{"formula": "WIr₂Co", "sg": "Ama2", "xc": "hybrid DFT (HSE06)", "computed band-gap energy [eV]": 0.00}
{"formula": "IrSn₄", "sg": "P4/nbm", "xc": "HSEsol", "average DOS within approximately ±0.2 eV of the Fermi level [states/eV per atom]": 0.272}